DFT results

Task: estimate the r2SCAN+U result for the (10-1) Cr(BF4)2 surface in C2/c (F-terminated, with F and B beneath).
Answer: surface energy 0.1 J/m2

Q: What does r²SCAN give for the (10-12) Ni2ZrSb surface in P6_3/mmc (Ni-terminated, with NiZr beneath)?
A: The surface energy is 1.6 J/m2.

Task: estimate the r²SCAN result for the (100) surface of HfTi4Bi4 in I4/m (ending in Bi over Ti).
Answer: surface energy 0.6 J/m2

Task: estimate the r2SCAN+U result for the (100) CoAl4B2O10 surface in P2_1/c (terminated by a half layer of Co, with O beneath).
Answer: surface energy 2.0 J/m2

Q: What does r2SCAN+U give for the (10-11) Mn2TiO6 surface in P-31m (O-terminated, with O and Mn beneath)?
A: The surface energy is 1.2 J/m2.

Q: What does r²SCAN give for the (01-12) delafossite AgNiO2 surface in R-3m (O-terminated, with AgNi beneath)?
A: The surface energy is 0.7 J/m2.

Q: What does r²SCAN give for the (110) YSi3 surface in I4/mmm (terminated by a half layer of YSi2, with Si beneath)?
A: The surface energy is 1.1 J/m2.

Q: What does r²SCAN give for the (100) surface of MgZr3N4 in I4/mmm (ending in MgZr3N4 over MgZr3N4)?
A: The surface energy is 1.5 J/m2.

Q: What does r²SCAN give for the (001) CdGeAsP surface in I2_12_12_1 (terminated by a half layer of As, with CdGe beneath)?
A: The surface energy is 0.7 J/m2.

Q: What does r2SCAN+rVV10 give for the (110) Te2SO7 surface in Pmn2_1 (O-terminated, with 2 O beneath)?
A: The surface energy is 0.6 J/m2.

Q: What does r²SCAN give for the (100) surface of SrPdSnGe2 in I4mm (ending in SrPdSnGe2 over SrPdSnGe2)?
A: The surface energy is 0.7 J/m2.

Q: What does r²SCAN give for the (10-10) surface of Zr2TlC in P63/mmc (ending in Tl (out of Zr2Tl) over 2 Zr (out of Zr2Tl) and 2 C)?
A: The surface energy is 1.7 J/m2.